- IrPd3Ni4Si8 [Cm]: DFT-r2SCAN electronic DOS in a window of about ±0.4 eV centered on the Fermi energy 0.280 states/eV per atom
- C2 Mn1 Ru1 Y1 [I-4m2]: GAM electronic DOS in a window of about ±0.4 eV centered on the Fermi energy 0.538 states/eV per atom, electron spin polarization in an energy window around EF -31.67 %, max. atomic spin moment ms 1.468 Bohr magnetons
- NaCl-type InSe, substitutional Be on the In site, substitution level 1/16: SCAN+rVV10 electronic DOS in a window of about ±0.4 eV centered on the Fermi energy 0.383 states/eV per atom
- AlB2-type ScB2, substitutional Ba on the Sc site, substitution level 1/8: DFT-r2SCAN electronic DOS in a window of about ±0.4 eV centered on the Fermi energy 0.315 states/eV per atom
- N5 Ta4 [I4/m], substitutional Ca on the Ta site, 6.25% Ca-doped: DFT-HSE06 (remark: doubtful: the cell isn't fully relaxed) electronic DOS in a window of about ±0.4 eV centered on the Fermi energy 0.118 states/eV per atom
- Au2 Ca1 In1 [P63/mmc], substitutional Zn on the In site, substitution level 1/8: DFT (LDA) electronic DOS in a window of about ±0.4 eV centered on the Fermi energy 0.398 states/eV per atom
- Ga4AlN2AsP2 [Pm]: DFT-r2SCAN electronic DOS in a window of about ±0.4 eV centered on the Fermi energy 0.066 states/eV per atom, energy of mixing ΔE_mix (reference states: Ga4AlN2P3 and Ga4AlN2As3, both in space group R3m) 5.130 meV per atom
- Fe4 Ga1 Ti3 [P4/mmm], neutral Fe vacancy (8-fold site), 32-atom supercell: DFT-PBEsol (remark: doubtful: a label or description may not fit the structure that was computed) electronic DOS in a window of about ±0.4 eV centered on the Fermi energy 0.551 states/eV per atom
- Ag1 Cu1 Mg1 [P4/nmm], substitutional Fe on the Cu site, substitution level 1/8: DFT (LDA) electronic DOS in a window of about ±0.4 eV centered on the Fermi energy 0.387 states/eV per atom, electron spin polarization in an energy window around EF -20.10 %, cell spin magnetic moment 2.269 Bohr magnetons, max. atomic spin moment ms 2.285 Bohr magnetons
- hexagonal MgB2, substitutional Ag on the Mg site, substitution level 1/24: HISS electronic DOS in a window of about ±0.4 eV centered on the Fermi energy 0.164 states/eV per atom
- Mg2 Ni9 V1 [P4/mmm]: DFT-r2SCAN (remark: doubtful: the average over energy may be far from the value at the Fermi level itself, and can even change the other way) electronic DOS in a window of about ±0.4 eV centered on the Fermi energy 0.668 states/eV per atom, electron spin polarization in an energy window around EF -49.44 %
- Co1 La6 Te2 [P31m]: MS-B86bl electronic DOS in a window of about ±0.4 eV centered on the Fermi energy 1.063 states/eV per atom